KPtGa2 in P-3m1
functional: r²SCAN+rVV10
density: 5.84 g/cm³
energy above competing phases: 15 meV/atom
cohesive energy: 3.74 eV/atom
states at Fermi level: 0.47 per eV per atom

Cs5NiAs2 in P-3m1
functional: DFT-r2SCAN
net moment: 0.00 μB per atom

Cs2Sr2TiNb2O10 in Fmm2
functional: DFT-r2SCAN
calculated band gap: 2.21 eV

Ti13Se8S18 in P-3
functional: r²SCAN+rVV10
volume: 20.2 Å³ per atom

BiMnO(PO4) in P2_1/c
functional: r²SCAN+U
density: 5.77 g/cm³
energy above competing phases: -11 meV/atom

Sc3Zr4MoN8 in I4/mmm
functional: DFT-r2SCAN
remark: the magnetic order is undecided
largest atomic moment: 0.69 μB
magnetisation: 0.06 T
size of the spin polarisation at Fermi level: 17 %
lead of parallel spins over the best other order: 3.5 meV per magnetic atom

Bi5SbO8(NO3)4 in P2
functional: DFT-HSE06
calculated least direct gap: 3.42 eV
calculated band gap with spin-orbit coupling: 2.78 eV

LiCu4As2 in R-3m
functional: DFT-r2SCAN
shear modulus: 20 GPa
Young's modulus: 55 GPa

NaTaPd6 in P4/mmm
functional: the RPA on formation and cohesion (on r²SCAN's orbitals)
formation energy by the RPA: -0.34 eV per atom
cohesive energy by the RPA: 4.15 eV per atom

Bi2Zr6N5 in R-3m
functional: r²SCAN+rVV10
volume: 15.6 Å³ per atom

MgIn14RuO24 in C2
functional: DFT-r2SCAN
volume: 12.8 Å³ per atom

Sr2C3 in C2/m
functional: DFT-HSE06
calculated band gap: 1.61 eV

Ta2WC3 in R-3m
functional: DFT-r2SCAN
energy of formation: -0.36 eV per atom

Ca8AuTa15O48 in P1, (01-1) surface
functional: DFT-r2SCAN
remark: perhaps lowered by a distortion
surface energy: 1.21 J/m²

Li2Sr3Al2ON4 in P2_1/c, site: Sr1
functional: r²SCAN+U ΔSCF, scaled to measurement
energy of Ce³⁺'s lowest 4f-5d absorption: 2.07 eV
energy of Ce³⁺'s 5d-4f emission: 1.77 eV

Ca2NF in I4_1/amd
functional: DFT-HSE06
energy of formation: -2.07 eV per atom